Calculations on MgSc₂Zn in #99 with r²SCAN yield a near-Fermi-level density of states (DOS, window half-width ≈ 0.4 eV) of 0.893 states/eV per atom.

Calculations on TiNb2C2 in C2/c with GAM yield a near-Fermi-level density of states (DOS, window half-width ≈ 0.4 eV) of 0.520 states/eV per atom.

With r2SCAN+D3(BJ), we obtain for the neutral O interstitial in Ta₅NbAs₃P₃ in #156 (36-atom simulation cell) a near-Fermi-level density of states (DOS, window half-width ≈ 0.4 eV) of 0.155 states/eV per atom.

Calculations on Zn replacing Co in Co₃NiAs₃S₅ in #146 (1/6 substitution) with PBEsol yield a near-Fermi-level density of states (DOS, window half-width ≈ 0.4 eV) of 0.446 states/eV per atom.

With AM05, we obtain for InCoSb in #216 a near-Fermi-level density of states (DOS, window half-width ≈ 0.4 eV) of 0.736 states/eV per atom.

Calculations on Sn replacing As in TaNbCAs in #164 (1/8 substitution) with PBEsol yield a near-Fermi-level density of states (DOS, window half-width ≈ 0.4 eV) of 0.349 states/eV per atom.

With AM05, we obtain for Pd replacing Mo in WC-type MoC (1/18 substitution) a near-Fermi-level density of states (DOS, window half-width ≈ 0.4 eV) of 0.293 states/eV per atom.

With r²SCAN, we obtain for substitutional W in Ni in #225 (6.25% W doping) a near-Fermi-level density of states (DOS, window half-width ≈ 0.4 eV) of 1.124 states/eV per atom, a spin polarisation in the vicinity of the Fermi level of -67.14 %, a M_tot per cell of 7.844 μB and a largest local magnetic moment (spin contribution) of 0.820 μB.

With r²SCAN, we obtain for C replacing N (site 1 of 2) in Ti₄GeN₃ in #194 (5.56% C doping) a near-Fermi-level density of states (DOS, window half-width ≈ 0.4 eV) of 0.433 states/eV per atom.

Calculations on Al replacing Mg (site 1 of 3) in Mg₅ZnGa₆ in #71 (1/15 substitution) with PBEsol yield a near-Fermi-level density of states (DOS, window half-width ≈ 0.4 eV) of 0.350 states/eV per atom.

Calculations on As replacing Te (site 3 of 3) in a sheet of HfZr₂Se₃Te₃ (1/9 substitution) with PBEsol yield a near-Fermi-level density of states (DOS, window half-width ≈ 0.4 eV) of 0.215 states/eV per atom.

With r²SCAN, we obtain for CaZrFe₄Si₄ in #123 (remark: doubtful: it relaxed to a cell whose proportions differ from the given one's by over 8%) a near-Fermi-level density of states (DOS, window half-width ≈ 0.4 eV) of 0.454 states/eV per atom, a spin polarisation in the vicinity of the Fermi level of -8.38 % and a largest local magnetic moment (spin contribution) of 2.568 μB.

With PBEsol, we obtain for MgNiSi₃ in #12 a near-Fermi-level density of states (DOS, window half-width ≈ 0.4 eV) of 0.254 states/eV per atom.

With r2SCAN+rVV10, we obtain for SrZn₂ in #191 a near-Fermi-level density of states (DOS, window half-width ≈ 0.4 eV) of 0.665 states/eV per atom.

With BEEF-vdW, we obtain for Ni2GaGeO6 in R3 a near-Fermi-level density of states (DOS, window half-width ≈ 0.4 eV) of 0.235 states/eV per atom, a spin polarisation in the vicinity of the Fermi level of 94.15 % and a largest local magnetic moment (spin contribution) of 1.227 μB.

Calculations on Zn replacing Al in ZrCuAl₂ in #123 (1/16 substitution) with LDA yield a near-Fermi-level density of states (DOS, window half-width ≈ 0.4 eV) of 0.431 states/eV per atom.